Computed values

Compound  Case  Method  Remark  Result
tetragonal GeO2  pair made of an As dopant on a Ge site and a Ge vacancy, ground-state structure at each charge state q  DD-r²SCAN  not checked against measurements  relaxation volume (charge -3, Fermi level at the valence band top) 5.7 Å³; relaxation volume (charge -3, Fermi level at the conduction band bottom) -19.4 Å³; slope of the formation energy with tensile biaxial strain in the (001) plane (charge -3, Fermi level at the valence band top) -199 meV/%; slope of the formation energy with tensile strain under uniaxial stress along [100] (charge -3, Fermi level at the valence band top) -52 meV/%
the gas-phase dissociation W(CO)4(SMe2) → W(CO)3(SMe2) + CO  -  PBE0-D3(BJ)//ωB97X-D3(BJ)  not checked against measurements  bond dissociation energy at 0 K 2.11 eV